Compound, Space group, Case, Method, Remark, Result, measured
BaHOI, P6₃mc, 1.5 GPa, evGW0@PBEsol, -, calculated band-gap energy 6.2 eV, -
hexagonal close-packed Al, -, -, EAM (force field), -, lowest zone-centre optic mode frequency (negative when imaginary) 122.9 cm^-1, -
Cs₂MgH₄, I4/mmm, "uniaxial [100] strain of +1.6%, laterally clamped", DFT (r2SCAN), -, ΔE vs. the undeformed cell 0.541 meV atom⁻¹; uniaxial normal stress (compression negative) 0.548 GPa, -
SiO₂, C222₁, -, PBEsol0, -, calculated band-gap energy 8.2 eV, SiO2 (phase not stated): band gap = 9.0 eV (indirect)
SrCaPt2Ga2, P-3m1, -, DFT-PBEsol, without LO-TO splitting, highest Γ-point phonon frequency 217 cm^-1, -
SrLaPSe, R3m, "(0001) biaxial strain, ε = +1.6%", DFT (r2SCAN), -, ΔE vs. the undeformed cell 4.963 meV atom⁻¹; average in-plane stress (σxx + σyy)/2 (tensile > 0) 1.652 GPa, -
CsMgTlF₄, I4mm, -, DFT-PBEsol, doubtful, electron effective mass 0.61 m₀, -
Zr₂AgIn, Cmmm, -, PET-OMAD-S (machine-learned potential), -, Voigt–Reuss–Hill shear modulus 35.92 GPa; E_Hill 96.35 GPa; Poisson's ratio νH in the Hill approximation 0.341; aggregate compressional wave velocity VP 4.225 km s⁻¹; S-wave velocity of the polycrystalline material 2.075 km s⁻¹; elastic Debye temperature θD 254.9 K, -